compound & symmetry & case & functional & result \\
\hline
Zr4RuSi4 & C2/m & - & OFR2 & average DOS within approximately ±0.2 eV of the Fermi level 0.465 states/eV per atom \\
Co5Cu2 & C2/m & - & SevenNet-0 (machine-learned potential) & K0 176 GPa \\
CsK2Au3Sb2 & R-3m & - & r2SCAN+D3(BJ) & directionally averaged hole effective mass (harmonic mean) 0.365 m_0; median energy of optical transitions 2.956 eV \\
Ti2PbN & R-3m & - & PET-MAD-S 1.6 (machine-learned potential) & G_VRH 45.54 GPa; VRH Young's modulus 120.2 GPa; single-crystal elastic constant C11 190.1 GPa; single-crystal elastic constant C12 107.2 GPa; single-crystal elastic constant C13 60.84 GPa; single-crystal elastic constant C33 172.0 GPa \\
InFeGaF6 & C2 & - & rMS-RPBEl & maximum spin magnetic moment on a single atom 3.713 μB \\
YHfFe2CGe2 & Cm & at 2.5 GPa & PBEsol & average DOS within approximately ±0.2 eV of the Fermi level 0.502 states/eV per atom \\
Ba2SrCl6 & P-62m & - & HSE06 & calculated minimum vertical band gap 5.742 eV; G_VRH 15.94 GPa; VRH Young's modulus 41.75 GPa; single-crystal elastic constant C11 58.85 GPa; single-crystal elastic constant C12 31.40 GPa; single-crystal elastic constant C13 24.22 GPa \\
Co2RhNi2Al5 & Amm2 & biaxially strained by -1% in the (010) plane & r²SCAN & cell volume per atom 11.7 Å^3/atom \\
Sc5Ag4Al & P4/mmm & - & r²SCAN & average DOS within approximately ±0.2 eV of the Fermi level 0.654 states/eV per atom \\
Zr2FeNi9 & P4/mmm & - & EAM (force field) & cell volume per atom 12.1 Å^3/atom \\
Cu4B4TeSSe6 & P1 & - & PET-OMAD-S (machine-learned potential) & K0 95 GPa \\
RuCrSb2 & Pmc21 & spins parallel & r²SCAN & average DOS within approximately ±0.4 eV of the Fermi level 0.375 states/eV per atom; spin polarisation near the Fermi level -9.83 %; maximum spin magnetic moment on a single atom 3.365 μB \\